Calculated properties

crystal  symmetry  theory  result
ZrNiGe2  P4/nmm  r²SCAN  local magnetic moment on Zr 0.07 Bohr magnetons; local magnetic moment on Ni 0.50 Bohr magnetons
EuMgSi2O6  C2/c  r²SCAN  local magnetic moment on Eu 6.77 Bohr magnetons
LaCrTaO6  P-31c  r2SCAN+U  local magnetic moment on Cr 1.70 Bohr magnetons
K4CrS4  P42/nmc  r2SCAN+rVV10  local magnetic moment on Cr 1.82 Bohr magnetons